Computed values

Q: What does r²SCAN with HSE06 band edges give for interstitial Cu in InF3 (space group R-3c) (remark: further charges may be stable)?
A: The zero phonon line (hole capture at charge +1) is 3.69 eV, the relaxation energy (hole capture at charge +1) is 1.91 eV, the mean phonon energy (hole capture at charge +1) is 35 meV, the lower bound on the Huang Rhys factor (hole capture at charge +1) is 54.8, the classical barrier to nonradiative capture (hole capture at charge +1) is 0.41 eV and the emission peak if radiative (hole capture at charge +1) is 1.77 eV.

Task: estimate the r²SCAN with HSE06 band edges result for a Mg atom occupying a Sc lattice site (Mg_Sc) in double perovskite Ca2O6SbSc (remark: further charges may be stable).
Answer: zero phonon line (electron capture at charge 0) 4.69 eV, relaxation energy (electron capture at charge 0) 1.14 eV, mean phonon energy (electron capture at charge 0) 57 meV, lower bound on the Huang Rhys factor (electron capture at charge 0) 19.8, classical barrier to nonradiative capture (electron capture at charge 0) 2.77 eV and emission peak if radiative (electron capture at charge 0) 3.55 eV

Task: estimate the r²SCAN+rVV10 with HSE06 band edges result for F on Te's site in Ga2TeS2 (space group I41md).
Answer: zero phonon line (hole capture at charge -1) 1.55 eV, relaxation energy (hole capture at charge -1) 0.78 eV, emission peak if radiative (hole capture at charge -1) 0.77 eV and emission width at 300 K (hole capture at charge -1) 0.48 eV

Task: estimate the HSE06 hybrid DFT result for a Nb atom occupying a Ti lattice site (Nb_Ti) in O8Sn3Ti (space group Immm, No. 71) (remark: further charges may be stable).
Answer: zero phonon line (hole capture at charge 0) 2.97 eV, relaxation energy (hole capture at charge 0) 0.78 eV, mean phonon energy (hole capture at charge 0) 82 meV, lower bound on the Huang Rhys factor (hole capture at charge 0) 9.6, classical barrier to nonradiative capture (hole capture at charge 0) 1.54 eV and emission peak if radiative (hole capture at charge 0) 2.19 eV

Task: estimate the r²SCAN with HSE06 band edges result for a K atom occupying a Ba lattice site (K_Ba) in double perovskite Ba2MgMoO6.
Answer: zero phonon line (electron capture at charge 0) 2.70 eV, relaxation energy (electron capture at charge 0) 1.17 eV, mean phonon energy (electron capture at charge 0) 49 meV, lower bound on the Huang Rhys factor (electron capture at charge 0) 23.7, classical barrier to nonradiative capture (electron capture at charge 0) 0.50 eV and emission peak if radiative (electron capture at charge 0) 1.53 eV

Task: estimate the r²SCAN with HSE06 band edges result for a vacant Te site (Va_Te) in Al2Cu2S3Te (space group C2, No. 5).
Answer: zero phonon line (hole capture at charge -1) 1.70 eV, relaxation energy (hole capture at charge -1) 0.55 eV, emission peak if radiative (hole capture at charge -1) 1.16 eV and emission width at 300 K (hole capture at charge -1) 0.40 eV

Q: What does r²SCAN+rVV10 with HSE06 band edges give for a native S interstitial (S_i) in CdS (space group P6_3mc, No. 186)?
A: The zero phonon line (electron capture at charge +1) is 1.57 eV, the relaxation energy (electron capture at charge +1) is 0.44 eV, the mean phonon energy (electron capture at charge +1) is 33 meV, the classical barrier to nonradiative capture (electron capture at charge +1) is 0.73 eV, the emission peak if radiative (electron capture at charge +1) is 1.13 eV and the emission width at 300 K (electron capture at charge +1) is 0.38 eV.

Task: estimate the r²SCAN with HSE06 band edges result for a vacant C site (Va_C) in 6H-CSi (space group P6_3mc, No. 186) (2b site (1/3, 2/3, 0.04)).
Answer: zero phonon line (hole capture at charge +1) 1.69 eV, relaxation energy (hole capture at charge +1) 0.62 eV, mean phonon energy (hole capture at charge +1) 61 meV, lower bound on the Huang Rhys factor (hole capture at charge +1) 10.3, classical barrier to nonradiative capture (hole capture at charge +1) 0.46 eV and emission peak if radiative (hole capture at charge +1) 1.06 eV

Task: estimate the r²SCAN with HSE06 band edges result for a vacant Zn site (Va_Zn) in AlAsSZn (space group R3m, No. 160) (remark: further charges may be stable).
Answer: zero phonon line (electron capture at charge -1) 1.13 eV, relaxation energy (electron capture at charge -1) 0.58 eV, mean phonon energy (electron capture at charge -1) 31 meV, lower bound on the Huang Rhys factor (electron capture at charge -1) 18.7, classical barrier to nonradiative capture (electron capture at charge -1) 0.13 eV and emission peak if radiative (electron capture at charge -1) 0.54 eV

Q: What does r²SCAN with HSE06 band edges give for a vacant N site (Va_N) in Al3GaN4 (space group Pmn2_1, No. 31) (4b site (0.24, 0.66, 0.38))?
A: The zero phonon line (hole capture at charge 0) is 3.90 eV, the relaxation energy (hole capture at charge 0) is 0.76 eV, the mean phonon energy (hole capture at charge 0) is 64 meV, the lower bound on the Huang Rhys factor (hole capture at charge 0) is 12.0, the classical barrier to nonradiative capture (hole capture at charge 0) is 3.21 eV and the emission peak if radiative (hole capture at charge 0) is 3.13 eV.

Task: estimate the r²SCAN with HSE06 band edges result for a F atom occupying an O lattice site (F_O) in cation-ordered rock-salt Li3NbO4 (24g (0.12, 0.12, 0.64)).
Answer: zero phonon line (hole capture at charge 0) 4.47 eV, relaxation energy (hole capture at charge 0) 1.14 eV, mean phonon energy (hole capture at charge 0) 73 meV, lower bound on the Huang Rhys factor (hole capture at charge 0) 15.7, classical barrier to nonradiative capture (hole capture at charge 0) 2.43 eV and emission peak if radiative (hole capture at charge 0) 3.33 eV

Q: What does r²SCAN with HSE06 band edges give for a P atom occupying a Si lattice site (P_Si) in CdLi2S4Si (space group Pmn2_1, No. 31)?
A: The zero phonon line (hole capture at charge -1) is 2.76 eV, the relaxation energy (hole capture at charge -1) is 1.58 eV, the mean phonon energy (hole capture at charge -1) is 17 meV, the lower bound on the Huang Rhys factor (hole capture at charge -1) is 91.9, the classical barrier to nonradiative capture (hole capture at charge -1) is 0.22 eV and the emission peak if radiative (hole capture at charge -1) is 1.18 eV.